Calculated properties

## orthorhombic ZrSnO₄ [P2₁2₁2₁]
DFT (LDA) results
remark: doubtful: it includes the strain energy of another functional's geometry
enthalpy of formation: -2.9 eV per atom

## rhombohedral NaIF₆ [R3̄]
r2SCAN-L results
enthalpy of formation: -1.9 eV per atom

## TiHf2O6 [P-31m]
DFT (r2SCAN) results
enthalpy of formation: -3.4 eV per atom

## hexagonal AgIn₅ [P6̄2m]
DFT (PBEsol) results
enthalpy of formation: 0.1 eV per atom

## triclinic W₂O₂IBr₃ [P1]
r2SCAN+rVV10 results
enthalpy of formation: -1.3 eV per atom

## Cd3Sn2Se2Te3 [R3m]
DFT (PBEsol) results
enthalpy of formation: -0.3 eV per atom

## double perovskite Ba₂LuTaO₆
rSCAN results
enthalpy of formation: -3.5 eV per atom

## orthorhombic Ga₃PAs₂ [Pmm2]
N12 results
enthalpy of formation: -0.4 eV per atom

## MgZrPtAg [F-43m]
TPSS results
remark: doubtful: it includes the strain energy of another functional's geometry
enthalpy of formation: -0.6 eV per atom

## orthorhombic Be₄SeS₃ [Amm2]
hybrid DFT (HSE06) results
enthalpy of formation: -1.1 eV per atom

## tetragonal Mg₃GeSe₄ [I4̄2m]
TM results
enthalpy of formation: -0.9 eV per atom

## cubic CaZnGa₄O₈ [F4̄3m]
DFT (PBEsol) results
enthalpy of formation: -2.1 eV per atom

## orthorhombic MgCd₂Se₃ [Cmc2₁]
PET-OMat-S (machine-learned potential) results
enthalpy of formation: -0.8 eV per atom

## monoclinic InAl₂P₂Sb [Cm]
PET-OMat-S (machine-learned potential) results
enthalpy of formation: -0.3 eV per atom

## orthorhombic Li₂Ag₂TiS₄ [C222]
DFT (PBEsol) results
enthalpy of formation: -0.8 eV per atom

## monoclinic TlInSe₂O₆F₂ [Pm]
DFT (PBEsol) results
enthalpy of formation: -1.2 eV per atom

## LiScRhAs [F-43m]
MS2 results
enthalpy of formation: -0.8 eV per atom

## monoclinic Ag₃TiF₇ [Cm]
r2SCAN+rVV10 results
enthalpy of formation: -2.3 eV per atom

## trigonal Au₂TiF₆ [P3̄1m]
hybrid DFT (HSE06) results
remark: doubtful: it relaxed to a cell whose proportions differ from the given one's by over 8%
enthalpy of formation: -2.1 eV per atom

## chalcopyrite CuInSe₂
DFT (r2SCAN) results
enthalpy of formation: -0.6 eV per atom
expt.: formation enthalpy = -200 kJ/mol

## tetragonal ScNbAs [P4/nmm]
hybrid DFT (HSE06) results
remark: doubtful: it includes the strain energy of another functional's geometry
enthalpy of formation: -1.0 eV per atom

## trigonal SnPbGe₂ [P3m1]
AM05 results
remark: doubtful: it includes the strain energy of another functional's geometry
enthalpy of formation: 0.2 eV per atom

## rhombohedral CaNiLiGa [R3m]
DFT (r2SCAN) results
enthalpy of formation: -0.3 eV per atom

## BaPbSO6 [P312]
hybrid DFT (HSE06) results
enthalpy of formation: -1.3 eV per atom

## monoclinic Cd₃SSeTe [Cm]
hybrid DFT (HSE06) results
enthalpy of formation: -0.7 eV per atom

## trigonal CsGaCdBr₆ [P312]
hybrid DFT (HSE06) results
enthalpy of formation: -1.2 eV per atom

## InAlTe2 [C2/m]
DFT (PBEsol) results
enthalpy of formation: -0.2 eV per atom

## orthorhombic SrCaHgF₆ [Imm2]
DFT (r2SCAN) results
enthalpy of formation: -3.4 eV per atom

## hexagonal CaAgAs [P6₃mc]
DFT (r2SCAN) results
enthalpy of formation: -0.9 eV per atom

## trigonal Mg₃Zn₃Se₄Te₂ [P3m1]
r2SCAN+rVV10 results
enthalpy of formation: -1.0 eV per atom

## hexagonal MgZr₄InC₂ [P6̄m2]
PET-MAD-S 1.6 (machine-learned potential) results
enthalpy of formation: -0.7 eV per atom

## monoclinic Ca₂HfZrP₄ [P2/m]
MACE-MPA-0 (machine-learned potential) results
enthalpy of formation: -1.3 eV per atom